DFT results

gas-phase abstraction Sc(Me-amd)3 + H → Sc(CH3NC(CH2)NCH3)(Me-amd)2 + H2, Me-amd: N,N'-dimethylacetamidinate | PBE0-D3(BJ)//ωB97X-D3(BJ) (remark: the same calculation in ωB97M-V missed its lab check on transition metals' reaction enthalpies) | heat of reaction ΔH at 298 K: -25.9 kJ/mol